DFT results

GGA-PBEsol predicts that ZnCs₂GeTe₄ (I4̄2m) has an elastic constant C13 of 7.18 GPa, an elastic constant C33 of 56.23 GPa, an elastic constant C44 of 6.57 GPa, a Poisson's ratio (Hill average) of 0.298, a longitudinal speed of sound in a polycrystal of 2.360 km/s and a transverse speed of sound in a polycrystal of 1.267 km/s.
GGA-PBEsol gives MgBa₂Se₂Cl₂ (I4/mmm) an elastic constant C13 of 23.59 GPa, an elastic constant C33 of 68.78 GPa, an elastic constant C44 of 4.51 GPa, a Poisson's ratio (Hill average) of 0.352, a longitudinal speed of sound in a polycrystal of 3.552 km/s and a transverse speed of sound in a polycrystal of 1.696 km/s.
GGA-PBEsol gives In₂ZnGeO₆ (R3) an elastic constant C13 of 77.50 GPa, an elastic constant C33 of 192.6 GPa, an elastic constant C44 of 46.46 GPa, a Poisson's ratio (Hill average) of 0.321, a longitudinal speed of sound in a polycrystal of 5.721 km/s and a transverse speed of sound in a polycrystal of 2.937 km/s.
HSE gives PtGdMgGe₂ (I4̄m2) an elastic constant C13 of 72.72 GPa, an elastic constant C33 of 191.5 GPa, an elastic constant C44 of 69.83 GPa, a largest spin moment on one atom of 7.097 μB, a Poisson's ratio (Hill average) of 0.263 and a longitudinal speed of sound in a polycrystal of 4.470 km/s.